Computed values

HSE06 run on hexagonal Nb7C3N4 [P-6m2], substitutional B on the C site (site 2 of 2), 11.1% B-doped finished: average DOS within approximately ±0.4 eV of the Fermi level = 0.371 states/eV per atom
LDA run on triclinic LiAgHgSnS3Te [P1] (remark: doubtful: it includes the strain energy of another functional's geometry) finished: formation energy = -0.5 eV/atom